Computed values

Formula, Case, Functional, Remark, Result
HfO2/SiO2 on Si0.5Ge0.5(001) strained to Si, "Si atom (bonded to 2 O at 1.64 to 1.66 Å, 1 Si at 2.31 Å and 1 Ge at 2.33 Å; bonded to the added O; 0.8 Å into the Si0.5Ge0.5 from the Si0.5Ge0.5/SiO2 interface at the channel's upper face) at a Si dangling bond (backed by one Ge, one O and one Si) with added OH (charge 0; 0.2 Å into the amorphous SiO2 from the Si0.5Ge0.5/SiO2 interface at the channel's upper face) in a stack", DFT-HSE06, one small model of the interface; the alloy is an ordered stand-in, IAO-derived net atomic charge q(Si) in the ground state 1.07 e
elementary step CH3OH* → CH3O* + H* on Br-covered Mo(321) with 6.3 preadsorbed Br atoms per nm², lateral cell area: 1.11 nm², rev-vdW-DF2, not checked against measurements, reaction energy with each species adsorbed separately -1.37 eV
w-AlN, "Zn-Zr pair (Zn_Al–Zr_Al), charge 0, atom: N with 2 Al at 1.86 Å, 1 Zr at 2.01 Å and 1 Zn at 2.06 Å, 2.0 Å from the defect", HSE06 ΔSCF on r²SCAN geometries, such values missed their lab check, N 1s core-level shift (CLS) referenced to the ideal bulk crystal -0.26 eV
amorphous In-Ga-Zn oxide (In:Ga:Zn = 1:1:2), "O atom (bonded to 2 In and 1 Ga; 3.97 Å from the defect) at interstitial H (charge +1; as a hydroxyl; nearest metals Zn at 2.3 Å, Zn at 2.4 Å, Ga at 2.8 Å, Zn at 3.1 Å and Ga at 3.2 Å)", LAK on r²SCAN geometries, such values missed their lab check; a learned potential made the glass, ¹⁷O quadrupolar coupling constant C_Q 4.69 MHz
hydroxylated α-Al2O3(0001) slab carrying 15.3 bridging OH groups per square nanometre, "reaction O-H* + O-Al(NMe2)2* → (O)2Al(NMe2)* + HNMe2 (later ligand exchange; following O-H* + Al(NMe2)3 → O-Al(NMe2)2* + HNMe2; the grafted Al is bonded to one O and one OH of the surface), lateral cell size 1.37 nm²", r²SCAN+rVV10, -, saddle-point distance R(H···N) of the bond formed in the reaction 1.09 Å; saddle-point distance R(Al···O) of the bond formed in the reaction 2.43 Å; TS bond length of the scissile O-H bond 1.51 Å; TS bond length of the scissile Al-N bond 1.96 Å
Y-doped polar orthorhombic HfO2 (Pca2₁) with Y on 12.5% of cation sites and charge-compensating vacancies on 3.12% of O sites, "(111) film, in-plane biaxial strain +2%, a single quasi-random Hf28Y4O62 configuration", r²SCAN+rVV10, -, mean net Bader charge of Hf 2.73 e
β-phase Si3N4 (0001) surface functionalized with chlorine at 6.0 atoms/nm² and NH at 6.0 groups/nm², "etch step (*N)2SiCl2 + HCl(g) → (*N)SiCl3 + *NH (HCl breaking the Si-N back bond; once the site has reacted with 1 HCl; the site also has a dative bond to *NH2), 1.50 nm² slab model", r²SCAN+rVV10, other bonds change too; the saddle covers only a later part of the step, Si-Cl distance at the transition state (a bond that the reaction forms) 2.50 Å; N-H distance at the transition state (a bond that the reaction forms) 1.79 Å; scissile Cl–H bond length in the transition structure 1.35 Å; scissile Si–N bond length in the transition structure 2.03 Å; TS imag. freq. (lower limit) 262 cm⁻¹
non-crystalline Zn2SiO4, "reaction Si-O + H2 → Si-H + H-O of one molecule with one Si-O bond, one site chosen for a low-lying TS, bond length 1.62 Å, attacked Si neighbors: 4 O, leaving O neighbors: 1 Si + 2 Zn, angles to the bond: 120°, 141°", transition-state theory on r²SCAN+rVV10, "not checked against measurements; a learned potential made the glass; other bonds change too; reducing the cations instead may be far more favourable; rough, as the saddle's unstable mode wasn't resolved; the attacked bond doesn't fully break; no tunnelling or back reaction", log10(A/s⁻¹) at 25 °C (ZPE term included in A) 11.5; log10(A/s⁻¹) at 400 °C (ZPE term included in A) 11.8; log10(A/s⁻¹) at 900 °C (ZPE term included in A) 11.8